DFT results

Q: What does vdW-DF-cx give for Br2 I2 Mg1 Pb1 (space group Pmm2, No. 25)?
A: The theoretical E$_{gap}$ is 2.22 eV.

Task: estimate the PBE result for Fe1 Mo1 P2 (space group P$\bar{3}$m1, No. 164).
Answer: theoretical E$_{gap}$ 0.00 eV

Q: What does HSE06 give for Pb2HfTiO6 (space group Pmm2)?
A: The theoretical E$_{gap}$ is 3.61 eV.

Q: What does PBE give for Al1 Ti1 W1 (space group Fmm2, No. 42)?
A: The theoretical E$_{gap}$ is 0.00 eV.

Task: estimate the PBEsol result for Ge2 Hf1 N8 Si3 (space group Cm, No. 8) (+2.4% strain applied along the [001] axis).
Answer: theoretical E$_{gap}$ 1.38 eV

Q: What does GW (G₀W₀@PBE) give for Ge1 Si1 (space group I$\bar{4}$m2, No. 119) (+2% strain applied along the [110] axis)?
A: The theoretical E$_{gap}$ is 0.80 eV.
As measured, Si0.5Ge0.5 (alloy, amorphous) has an optical gap of 1.45 eV (film, hydrogenated a-Si,Ge:H, about 50 at.% Ge, glow discharge, Tauc plot).

Q: What does HSE06 give for K1 P1 S3 (space group C2/m, No. 12)?
A: The theoretical E$_{gap}$ is 2.93 eV.

Q: What does HSE06@PBE give for Hf1 O6 Zr2 (space group Immm, No. 71) (at a pressure of 16 GPa)?
A: The theoretical E$_{gap}$ is 5.62 eV.

Task: estimate the LDA result for In1 N4 Sc2 Y1 (space group I$\bar{4}$m2, No. 119) (+1.6% strain applied along the [110] axis).
Answer: theoretical E$_{gap}$ 0.59 eV

Q: What does SCAN give for Sr4Nb2O9 (space group P-3m1) (on the lattice of Ba4Nb2O9)?
A: The theoretical E$_{gap}$ is 3.27 eV.

Task: estimate the HSE06@PBE result for Sn3PtSe8 (space group C2/m) (+0.5% biaxial strain in the (001) plane).
Answer: theoretical E$_{gap}$ 0.91 eV

Q: What does HSE06@PBE give for 4H-zinc(II) sulfide?
A: The theoretical E$_{gap}$ is 3.19 eV.
In experiments on ZnS (P63mc), the band gap is 3.85 eV (4H).

Task: estimate the optB88-vdW result for Br1 I2 Pb1 Rb1 (space group Pmmm, No. 47).
Answer: theoretical E$_{gap}$ 2.14 eV

Task: estimate the TASK result for Ge3 O8 Si1 (space group Cmmm, No. 65) (+1.5% equibiaxial strain in (001)).
Answer: theoretical E$_{gap}$ 3.77 eV

Task: estimate the revTPSS result for Ge1 O4 Si1 (space group Cc, No. 9) ((100) biaxial strain, ε$_∥$ = +2%, ε$_⊥$ = 0).
Answer: theoretical E$_{gap}$ 4.40 eV

Task: estimate the r²SCAN result for rhombohedral Sb (space group R-3m) (-0.75% biaxial strain in the (10-10) plane).
Answer: theoretical E$_{gap}$ 0.00 eV
In experiments on unstrained Sb (amorphous), the band gap is 0.1 eV.